| Formula | System | Functional | Remark | Binding energy to a neighbouring Hf vacancy (positive if they attract) [eV] |
|---|---|---|---|---|
| Re atom occupying an Hf site in amorphous Hf41Si11N48 | avg. over sites | RPBE on r²SCAN geometries | not checked against measurements; a learned potential made the glass; some hops don't start from their lowest state; sites were chosen for an easy hop of the host's atom | -0.51 |